Computed values

1. CdZn3O4 [P-43m]: GGA-PBEsol Poisson's ratio (Hill average) 0.392, longitudinal speed of sound in a polycrystal 5.371 km/s, transverse speed of sound in a polycrystal 2.267 km/s, elastic Debye temperature 326.8 K
2. ordered In₀.₇₅Ga₀.₂₅Sb [#25]: PET-MAD-S 1.6 (machine-learned potential) shear modulus (Hill average) 22.57 GPa, Young's modulus (Hill average) 57.75 GPa, Poisson's ratio (Hill average) 0.280, Vickers hardness (empirical estimate) 3.407 GPa, longitudinal speed of sound in a polycrystal 3.629 km/s, transverse speed of sound in a polycrystal 2.007 km/s
3. Cu2 Li1 Se4 V1 [#111]: HISS+SOC mean electron mass 2.32 m_e
4. Au1 Ga1 Te2 [#1], +1% (001) biaxial strain: rVV10 (remark: without LO-TO splitting) top optical phonon 217 cm-1
5. Al1 Co1 Li1 V1 [#216], -1.2% (001) biaxial strain: WC computed smallest direct gap 0.821 eV
6. ordered Mg₀.₇₅Zn₀.₂₅Se [#121]: r²SCAN volume 25.4 Å³/atom
7. RhIr2Al3 [P4/mmm], on the lattice of RhNi2Al3: GGA-PBEsol phonon-limited resistivity at 300 K 4.2 μΩ cm
8. wolframite-type NiMoO₄ [#13], -3% (001) biaxial strain: r²SCAN (remark: not the ground state) net moment 0.33 μB/atom